Simulation summary

| Compound | Symmetry | System | lab value | Theory | Remark | Result |
|---|---|---|---|---|---|---|
| Sr3InAlSi2 | Imm2 | (010) surface, 11.9 Å film | - | r2SCAN+SOC | doubtful: it includes the strain energy of another functional's geometry | surface energy 0.88 J m⁻² |
| NbW3Co3NiGe4 | Pm | - | - | PBEsol | - | ΔHf -0.20 eV atom⁻¹ |
| TiRhCuSn | F-43m | (110) surface, 8.8 Å film | - | PBEsol | - | surface energy 1.58 J m⁻² |
| Hf2PdNi3Al2 | P3m1 | (11-20) surface, 4.1 Å film | - | HSE06 | doubtful: it includes the strain energy of another functional's geometry | surface energy 2.04 J m⁻² |
| Y6CSe5 | C2/m | - | - | PBEsol | - | volume per atom 22.0 Å³ per atom |
| Zn5MgS5Te | P3m1 | point defect V_S^0 (site 1 of 5), simulation box of 48 atoms | - | r2SCAN+D3(BJ)-ATM | - | calculated width of the largest electronic gap close to EF 0.695 eV; calculated energy of the lowest unoccupied state relative to the highest occupied state 0.695 eV |
| Hg2CdTe3 | Cmc21 | - | - | LDA | - | bulk modulus K 47 GPa |
| Pt2SnTiSe8 | P3m1 | point defect Ga_Sn, 1 in every 4 substituted | - | r2SCAN+SOC | - | DOS within ~0.4 eV of EF 0.256 states/eV per atom |
| V | Im-3m | Pd substituting for V, 1 in 32 | - | PET-OMat-S (machine-learned potential) | - | substitutional energy -1.00 eV |
| BaSrTiRuO6 | F-43m | - | - | r²SCAN | - | bulk modulus K 188 GPa |
| Cr4Mo3 | I4/mmm | (110) surface, 8.4 Å slab | - | PET-OMat-S (machine-learned potential) | - | surface energy 2.79 J m⁻² |
| Zn3Ti | - | (0001)-oriented film, ~8 Å thick, outermost Zn replaced by Cd | - | HSE06 | - | net magnetic moment μ 0.28 μB/atom |
| Ba4H4Se4I3Br | Cm | - | - | r²SCAN | - | orientationally averaged effective hole mass (harmonic average) 2.223 m_e; mixing enthalpy with respect to P63mc BaHSeI and P63mc BaHSeBr 3.658 meV per atom |
| AgAuPd | C2 | - | - | PET-MAD-S 1.6 (machine-learned potential) | - | bulk modulus K 124 GPa |
| VSe2 | Cmce | sheet, 2 layers | - | rVV10 | - | mean NN distance 2.525 Å; vertical distance between the top and bottom atoms 9.676 Å; average layer spacing d_avg 6.457 Å |
| ZnPd4Y2Si3 | P-4m2 | point defect Cd_Zn, 1 in every 4 substituted | - | PBEsol | - | substitutional energy 0.77 eV |
| Cu2HfSc3 | P4/mmm | (110) surface, 9.0 Å slab | - | vdW-DF | - | DOS within ~0.2 eV of EF 1.123 states/eV per atom |
| gadolinium tritelluride (GdTe3) | Cmcm | freestanding sheet, 2 monolayers | - | HSE06+D3(BJ) | - | calculated band gap 0.00 eV |
| PdY5Te4 | I4/m | (110) surface, 13.4 Å slab | - | PET-MAD-S 1.6 (machine-learned potential) | - | surface energy 0.51 J m⁻² |
| Mg14ZnSi | P-6m2 | neutral Mg vacancy (next to 10 Mg and 2 Zn), 32-atom cell | - | r²SCAN | - | mean outward displacement of first-shell atoms from the defect site -0.058 Å; largest displacement magnitude among host-lattice atoms 0.222 Å |
| orthorhombic lanthanum tantalate | - | point defect Se_O (site 4 of 4), doped with 6.25% selenium | - | r²SCAN | - | calculated width of the largest electronic gap close to EF 2.800 eV; calculated energy of the lowest unoccupied state relative to the highest occupied state 2.800 eV |
| NbWB | Cmcm | (001) surface, 6.3 Å film | - | HSE06 | - | WF 3.67 eV |
| Ta2Ge | I4/mcm | - | - | OFR2 | - | DOS within ~0.4 eV of EF 0.595 states/eV per atom |
| Zn2In2S5 | R3m | Ag substituting for Zn (site 1 of 2), 1 in 8 | undoped Zn2In2S5 (IIIa, R3m): band gap 2.5 eV (300 K, direct, E perpendicular to c, reflection) | HSE06+D3(BJ) | - | calculated width of the largest electronic gap close to EF 1.618 eV; calculated energy of the lowest unoccupied state relative to the highest occupied state 0.000 eV |